Within r2SCAN meta-GGA, Mg$_6$RhAg$_2$(0001) [P$\bar{3}$m1] (8.7 Å thick) is found to have an average nearest-neighbor distance ⟨d$_{NN}$⟩ of 2.717 Å, a vertical distance between the film's topmost and bottommost nuclei of 7.451 Å and a separation of the closest pair of atoms of 2.524 Å.
Rb$_2$LaOsO$_6$(110) [Fm$\bar{3}$m] (12.1 Å thick) was studied in HSE06 hybrid DFT, where its electronic density of states near the Fermi level (within about 0.2 eV) equals 0.377 states/eV per atom.
Within HISS+SOC, TiTe(001) [Pnma] (10.0 Å thick) is found to have a calculated energy band gap of 0.00 eV.
Mg$_3$Y$_3$PdCuGa [P$\bar{6}$] was studied in DFT-LDA (remark: doubtful: it includes the strain energy of another functional's geometry), where its ΔH$_f$ equals -0.46 eV atom⁻¹.
A substitutional Ir impurity at the Ti site (IrTi) (12-fold site) in Ti$_5$Se$_4$ [I4/m] (1 of 15 replaced) was studied in vdW-DF-C09 (remark: doubtful: it includes the strain energy of another functional's geometry), where its energy of substitution equals 0.69 eV.
Within r2SCAN meta-GGA, S substituting for Se (site 2 of 2) in La4SbSe3 [Pmmm] (1 in 12) is found to have an electronic density of states near the Fermi level (within about 0.4 eV) of 0.569 states/eV per atom.
The neutral Ba vacancy (VBa) (next to 11 Ba and 1 La) in Ba$_8$La [I4/mmm] (27-atom supercell, La-rich conditions) was studied in r2SCAN meta-GGA, where its energy of formation equals 1.23 eV.
A substitutional As impurity at the S site (AsS) in SiSSe [P$\bar{1}$] (1 of 12 replaced) was studied in DFT-LDA, where its calculated largest spacing between adjacent energy levels near the Fermi level equals 1.591 eV and its calculated energy of the lowest unoccupied state relative to the highest occupied state equals 0.279 eV.
Within HSE06 hybrid DFT, a (100) film of LaIrSn3 (about 10 Å thick (on the ordered crystal's own axes), with Ge for the outermost Sn) is found to have an electronic density of states near the Fermi level (within about 0.2 eV) of 0.440 states/eV per atom.
Within MACE-MPA-0 (machine-learned potential), Zr$_8$GaCo$_3$ [P422] is found to have a compression modulus of 113 GPa.
Within HSE06 hybrid DFT, the neutral Mg vacancy (VMg) in MgScCu$_2$Ga$_2$ [P$\bar{3}$m1] (calculated in a cell of 36 atoms) is found to have an electronic density of states near the Fermi level (within about 0.4 eV) of 0.392 states/eV per atom.
Tl$_2$ZrBr$_6$(001) [C2/m] (12.2 Å thick) was studied in r2SCAN meta-GGA, where its calculated direct gap E$_g$,dir equals 2.984 eV.
Within HSE06 hybrid DFT, Cr substituting for W in WPd3Cu2 [P4/mmm] (1 in 4) (remark: doubtful: it includes the strain energy of another functional's geometry) is found to have an energy of substitution of 0.03 eV.
Within r2SCAN meta-GGA, a neutral Ga-on-Rh antisite defect (GaRh) in LaRhGa$_3$ [I4mm] (calculated in a cell of 25 atoms) is found to have an average outward displacement of the defect's nearest neighbors of 0.068 Å and a displacement d$_{max}$ of the most displaced host atom of 0.152 Å.
Ge$_4$SSe$_2$Te [Pm] was studied in rVV10, where its conduction-band effective mass equals 0.27 mₑ.
Al$_8$Si(101) [I4/mmm] (3.6 Å thick) was studied in r2SCAN+rVV10, where its E$_{surf}$ equals 1.27 J m-2.
Ba$_2$MgAu$_6$Al(10$\bar{1}$0) [R$\bar{3}$m] (7.9 Å thick) was studied in HSE06 hybrid DFT, where its calculated energy band gap equals 0.00 eV.
Within PET-OMat-S (machine-learned potential), a neutral N vacancy (site 4 of 8) in ScGaAl6N8 [Pm] (32-atom cell, from the pure elements) is found to have an energy of formation of 3.43 eV.
Within vdW-DF2, the neutral Ti vacancy (VTi) (next to 3 Hf, 1 Ti and 12 Zn) in HfTi$_3$Zn$_8$ [P3m1] (calculated in a cell of 36 atoms) is found to have an electronic density of states near the Fermi level (within about 0.4 eV) of 0.773 states/eV per atom, a near-E$_F$ spin polarization of -10.85 %, a total spin magnetic moment of the cell of 9.85 μB and a maximum spin magnetic moment on a single atom of 0.861 μB.
Within AM05, a substitutional Mn impurity at the Cr site (MnCr) (site 1 of 2) in Cr$_3$C$_2$ [Cmcm] (1 of 18 replaced) is found to have an electronic density of states near the Fermi level (within about 0.4 eV) of 0.774 states/eV per atom.
The neutral P vacancy (VP) (next to 1 Al, 2 Ga and 1 In) in In$_2$GaAlP$_4$ [Pc] (vs. pure elements, 32 atoms/cell) was studied in HSE06 hybrid DFT (remark: doubtful: it includes the strain energy of another functional's geometry), where its energy of formation equals 3.58 eV.
The neutral N vacancy (VN) (site 2 of 2) in Ca$_3$CrN$_3$ [Cmcm] (calculated in a cell of 28 atoms) was studied in HISS, where its total spin magnetic moment of the cell equals 5 μB.
Hf$_2$Pt$_2$InSb [I$\bar{4}$2d] was studied in N12 (remark: doubtful), where its conduction-band effective mass equals 0.73 mₑ.
Within MACE-MPA-0 (machine-learned potential), a substitutional Cl impurity at the O site (ClO) in Zr$_3$Al$_2$O [P4$_1$32] (1 of 4 replaced) is found to have an energy of substitution of 4.71 eV.
A substitutional Ir impurity at the Co site (IrCo) (next to 9 Co and 3 Cu) in Co$_3$Ni$_3$Cu$_4$ [P3m1] (with 16.7% iridium) was studied in r2SCAN meta-GGA (remark: doubtful), where its near-E$_F$ spin polarization equals -52.08 %.
Within PET-MAD-S 1.6 (machine-learned potential), ZnHg$_3$Te$_4$ [Pmn2$_1$] is found to have an isotropic shear modulus μ (Hill approximation) of 15.66 GPa, a Young's modulus (Voigt–Reuss–Hill average) of 41.69 GPa, a highest Γ-point phonon frequency of the simulation cell of 173.3 cm-1, a ν$_{VRH}$ of 0.332, a v$_L$ (polycrystal) of 2.922 km/s and a S-wave velocity of the polycrystalline material of 1.467 km/s.
Within HSE06 hybrid DFT, Ti$_2$VC [P6$_3$/mmc] (remark: doubtful: the cell's symmetry or starting geometry may have kept it from a lower structure) is found to have an electronic density of states near the Fermi level (within about 0.4 eV) of 0.687 states/eV per atom.
HfZr$_2$Cu(110) [P4/mmm] (8.9 Å thick) was studied in MACE-MPA-0 (machine-learned potential), where its E$_{surf}$ equals 1.57 J m-2.
Ca$_2$Rh$_3$Pt [R$\bar{3}$m] was studied in r2SCAN meta-GGA, where its unit-cell edge length a equals 5.299 Å and its unit-cell parameter c equals 13.18 Å.
A neutral Pd vacancy in BaSr3Pd [Pm-3m] (35-atom cell, from the pure elements) was studied in DFT (PBEsol), where its energy of formation equals 1.05 eV.
Within r2SCAN+SOC, a substitutional Pb impurity at the In site (PbIn) (5-fold site) in BaIrPdIn$_2$ [Cmme] (1 of 12 replaced) is found to have an electronic density of states near the Fermi level (within about 0.4 eV) of 0.555 states/eV per atom.
Within r2SCAN+D3(BJ)-ATM+SOC, a substitutional La impurity at the Sc site (LaSc) in Sc$_2$C [P$\bar{3}$m1] (1 of 18 replaced) is found to have an energy of substitution of 1.07 eV.